When C3Li2Mg3N12 (C2/m) is calculated with r2SCAN+rVV10, the formation energy is -0.6 eV/atom.
We ran r2SCAN+rVV10 on Mn3Ni2O12V3 (R3) and found that its formation energy is -2.2 eV/atom.
We ran r2SCAN+rVV10 on La2LiN4Sb (I-4) and found that its formation energy is -0.8 eV/atom.
When K3MnBr5 (P63/mcm) is calculated with r2SCAN+U+rVV10, the formation energy is -1.7 eV/atom.
When GeLaPd (I41md) is calculated with r2SCAN meta-GGA, the formation energy is -1.0 eV/atom.
When Cr2(HF2)F5 (Aem2) is calculated with r2SCAN+U, the formation energy is -2.7 eV/atom.
When Au3Na2RbSb2 (R-3m) is calculated with r2SCAN meta-GGA, the formation energy is -0.5 eV/atom.
We ran HSE06 hybrid DFT on NaTaB2O6 (Pmn21) and found that its formation energy is -2.6 eV/atom.
When LiCo2F6 (C2/c) is calculated with r2SCAN+U, the formation energy is -2.4 eV/atom.
When BaCa2F6 (Immm) is calculated with HSE06 hybrid DFT, the formation energy is -4.0 eV/atom.
We ran r2SCAN meta-GGA on Cl11Cu2Na7 (P-1) and found that its formation energy is -1.6 eV/atom.
When Li2MnCl4 (Fd-3m) is calculated with r2SCAN+rVV10, the formation energy is -1.9 eV/atom.